## bare W(110) surface, reaction [C6H5O3P]H* + MoCl5 → [C6H5O3P]MoCl4* + HCl at a full inhibitor layer of phenylphosphonic acid (bound by PhPO3H2 → PC6H6O3* + ½ H2; 2.0 per nm²), 1.48 nm² cell
optB88-vdW//r2SCAN+rVV10 results
remark: not checked against measurements
ETS relative to the separated reactants: -1.85 eV
ΔEr for forming the adsorbed products from the non-interacting reactants: -1.98 eV
ΔEr for non-interacting reactants going to non-interacting products: -1.59 eV

## amorphous HfO2 with 6.7 OH per nm², reaction [C6H6N]* + Hf(OiPr)4 → OiPr* + [C6H6N]Hf(OiPr)3 (Hf(OiPr)4 = tetraisopropoxohafnium) at a full inhibitor layer of aniline (bound by aniline + OH* → C6H6N* + H2O; 4.2 per nm²), less one molecule per cell,, 1.19 nm² cell
r2SCAN+rVV10 results
remark: not checked against measurements; from a constrained structure, not a true saddle; one patch of a glass that a learned potential made
ETS relative to the separated reactants: -0.49 eV

## bare Cu(111) surface, reaction [CHO2]* + Ru(tmm)(CO)3 → [CHO2]Ru(tmm)(CO)2* + CO (Ru(tmm)(CO)3 = tricarbonyl(trimethylenemethane)ruthenium) at a full inhibitor layer of HCOOH (bound by HCOOH → CHO2* + ½ H2; 6.7 per nm²), less one molecule per cell,, 1.48 nm² cell
rev-vdW-DF2//r2SCAN+rVV10 results
remark: not checked against measurements
ETS relative to the separated reactants: 1.04 eV
ETS − EIS, with the adsorbed state as initial state (IS): 1.68 eV
ΔEr for forming the adsorbed products from the non-interacting reactants: 0.15 eV
ΔEr for non-interacting reactants going to non-interacting products: 0.98 eV

## TiN (100), bare, reaction [C3H3N2]* + Ru(EtCp)2 → EtCp* + [C3H3N2]Ru(EtCp)* (Ru(EtCp)2 = bis(ethylcyclopentadienyl)ruthenium) at a full inhibitor layer of imidazole (bound by imidazole → C3H3N2* + ½ H2; 3.9 per nm²), less one molecule per cell,, 1.78 nm² cell
optB88-vdW//r2SCAN+rVV10 results
remark: not checked against measurements; a lower path may exist; from a constrained structure, not a true saddle; the constraint may raise the top
ETS relative to the separated reactants: -0.01 eV
ETS − EIS, with the adsorbed state as initial state (IS): 1.59 eV

## bare Ru(0001) surface, reaction Cu(hfac)2 → C10HCuF12O4* + H* (by C-H scission; Cu(hfac)2 = bis(hexafluoroacetylacetonato)copper) at a full inhibitor layer of (dimethylamino)trimethylsilane (bound by SiMe3(NMe2) → SiC5H14N* + ½ H2; 1.9 per nm²), 1.57 nm² cell
optB88-vdW//r2SCAN+rVV10 results
remark: not checked against measurements; an unconfirmed saddle; the inhibitors move aside, over an unknown barrier
ETS relative to the separated reactants: -0.54 eV
change in transition-state energy due to the inhibitor (inhibited − uninhibited, most favorable site on each): 2.55 eV

## amorphous SiO₂ slab terminated by 4.1 F per nm², reaction F* + Hf(MeCp)2Me(OMe) → Me* + Hf(MeCp)2F(OMe) (Hf(MeCp)2Me(OMe) = methoxo(methyl)bis(methylcyclopentadienyl)hafnium), 1.45 nm² cell
optB88-vdW//r2SCAN+rVV10 results
remark: r2SCAN+rVV10 missed its lab check on barriers; a lower path may exist; one patch of a glass that a learned potential made; the slab has a lower form
ETS relative to the separated reactants: 0.07 eV